Calculated properties

Q: What does DFT (PBEsol) give for Li2CuSb (F-43m, No. 216) (+1% (001) biaxial strain)?
A: The lowest zone-centre optic mode frequency (negative when imaginary) is 127.1 cm^-1.

Q: What does PBE+D3 give for CsKF2 (P4/mmm) (on the lattice of CsRbF2)?
A: The lowest zone-centre optic mode frequency (negative when imaginary) is 28.12 cm^-1.

Q: What does PBE+D2 give for Si5Ge3 (P-43m, No. 215) (at 1 GPa)?
A: The lowest zone-centre optic mode frequency (negative when imaginary) is 91.01 cm^-1.

Q: What does DFT (PBE) give for Ga3As2Bi (I-4m2)?
A: The lowest zone-centre optic mode frequency (negative when imaginary) is 40.88 cm^-1.

Q: What does DFT (PBE) give for LuGa3O6 (Cm) (remark: doubtful)?
A: The lowest zone-centre optic mode frequency (negative when imaginary) is 40.32 cm^-1.

Q: What does MACE-MPA-0 (machine-learned potential) give for In2CS (P3m1, No. 156) (+2% (0001) biaxial strain)?
A: The lowest zone-centre optic mode frequency (negative when imaginary) is 49.89 cm^-1.

Q: What does PET-OMAD-S (machine-learned potential) give for Zr3N (R-3c, No. 167)?
A: The lowest zone-centre optic mode frequency (negative when imaginary) is 110.9 cm^-1.

Q: What does DFT (PBEsol) give for KBiHfTiO6 (F-43m)?
A: The lowest zone-centre optic mode frequency (negative when imaginary) is -261.6 cm^-1.